formula & space group & system & experimental value & method & remark & ΔH$_f$ [eV atom⁻¹] \\
\hline
ordered W$_{0.5}$Mo$_{0.5}$O$_3$ & Pmn2$_1$, No. 31 & sheet, 1 layer thick & - & PBE & doubtful: it includes the strain energy of another functional's geometry & -2.0 \\
Mg$_4$SnGeSi$_2$N$_8$ & P1, No. 1 & - & - & MACE-MPA-0 (machine-learned potential) & - & -0.9 \\
Pb$_2$Ge$_2$Se$_3$Te$_3$ & Cm, No. 8 & - & - & PBEsol & doubtful: it includes the strain energy of another functional's geometry & -0.1 \\
θ-Al2O3 & C2/m & - & Al2O3 (α, R-3c): formation enthalpy -400.4 kcal/mol, or -3.473 eV/atom (298.16 K) & PBE & - & -3.0 \\
Ag10NiPdSn4 & Fmm2 & - & - & LDA & - & 0.0 \\
ordered Cd$_{0.5}$Zn$_{0.5}$O & P3m1, No. 156 & - & - & LDA & doubtful: it includes the strain energy of another functional's geometry & -1.4 \\
Al4PSb2As & Cm & - & - & PET-MAD-S 1.6 (machine-learned potential) & - & -0.4 \\
Ga$_3$Se$_2$S & - & sheet & - & PET-OMat-S (machine-learned potential) & - & -0.6 \\
Ga2AlSb2As & Cm & - & - & PBEsol & - & -0.2 \\
RhCo & P$\bar{6}$m2, No. 187 & - & - & revPBE & doubtful: it includes the strain energy of another functional's geometry & 0.0 \\
In$_2$Ga$_2$AlP$_5$ & Cm, No. 8 & - & - & PBEsol & - & -0.3 \\
rock-salt HfC & Fm-3m & - & formation enthalpy -230.3 kJ/mol (B1, 298 K) & rev-vdW-DF2 & doubtful: it includes the strain energy of another functional's geometry & -1.1 \\
HfGeSi$_2$N$_4$O$_2$ & P1, No. 1 & - & - & LDA & - & -1.8 \\
TaSnTe4 & P2/m & sheet, 1 layer & - & PET-OMAD-S (machine-learned potential) & doubtful: it includes the strain energy of another functional's geometry & -0.2 \\
NbMoN$_2$ & P$\bar{6}$m2, No. 187 & - & - & AM05 & doubtful: it includes the strain energy of another functional's geometry & -0.9 \\
fluorite-type lanthanum dihydride & Fm$\bar{3}$m, No. 225 & - & formation enthalpy -48.3 kcal/mol (298 K) & MACE-MPA-0 (machine-learned potential) & - & -0.7 \\
Al$_5$GaP$_6$ & P31m, No. 157 & - & - & WC & doubtful: it includes the strain energy of another functional's geometry & -0.6 \\
ordered Ba$_{0.5}$Sr$_{0.5}$F$_2$ & Pmn2$_1$, No. 31 & - & - & PET-MAD-S 1.6 (machine-learned potential) & - & -4.2 \\
magnesium metavanadate (MgV$_2$O$_6$) & C2/m, No. 12 & - & formation enthalpy -526.19 kcal/mol (298 K) & PBEsol & - & -2.5 \\
TaMo$_4$ & Fmmm, No. 69 & - & - & LDA & - & -0.1 \\
Sr$_2$Pd$_3$AuGe$_4$ & C222, No. 21 & - & - & PET-MAD-S 1.6 (machine-learned potential) & - & -0.7 \\
WC-type tantalum(IV) carbide & P$\bar{6}$m2, No. 187 & - & TaC (Fm-3m): formation enthalpy -34.3 kcal/mol (298 K) & PET-MAD-S 1.6 (machine-learned potential) & - & -0.3 \\
MgCdPb$_2$O$_4$ & I4mm, No. 107 & - & - & r2SCAN+rVV10 & - & -1.4 \\
ordered PdSi$_{0.25}$Ge$_{0.75}$ & Pm, No. 6 & - & - & PBEsol & - & -0.5 \\
ordered GaP$_{0.25}$As$_{0.75}$ & Cm, No. 8 & - & - & PBEsol & - & -0.3 \\
Sn$_4$SiC$_4$Ge & I$\bar{4}$, No. 82 & - & - & r2SCAN & doubtful: it includes the strain energy of another functional's geometry & 0.6 \\
InAlO$_3$ & C2/m, No. 12 & - & - & SevenNet-0 (machine-learned potential) & - & -2.3 \\
Cs$_2$CdSeSO$_6$ & R3m, No. 160 & - & - & PBEsol & - & -1.5 \\
Ni$_4$P$_2$SbAsS$_4$ & P1, No. 1 & - & - & PBEsol & doubtful: it includes the strain energy of another functional's geometry & -0.4 \\
Sn4S6TeSe & Pm & - & - & PET-OMAD-S (machine-learned potential) & doubtful: it includes the strain energy of another functional's geometry & -0.4 \\
CrWB2 & Amm2 & - & - & SevenNet-l3i5 (machine-learned potential) & - & -0.5 \\
ScNbS$_4$ & P2/m, No. 10 & sheet, 1 layer thick & - & PET-MAD-S 1.6 (machine-learned potential) & doubtful: it includes the strain energy of another functional's geometry & -1.5 \\